We ran PBE on ordered W0.25Mo0.75O3 in Pm (-1.5% biaxial strain parallel to (001)) and found that its directionally averaged hole effective mass (harmonic mean) is 1.720 m0.
When a sheet of WSSe (+1.5% biaxial strain in its plane) is calculated with MACE-MPA-0 (machine-learned potential), the strain energy is 5.829 meV atom⁻¹ and the avg. in-plane σ2D (tension > 0) is 1.982 N/m.
When Cs2KCr2F9 in P6_3/mmc is calculated with PBE+U, the formation energy per atom is -3.10 eV per atom.
When PdPtSi2 in Pmn2_1 (+3% (001) biaxial strain, out-of-plane dimension fixed) is calculated with PBE, the density of states N(E) averaged over approximately EF ± 0.2 eV is 0.276 states/eV per atom, the strain energy is 27.35 meV atom⁻¹ and the average of the two in-plane principal stresses (tension taken as positive) is 8.970 GPa.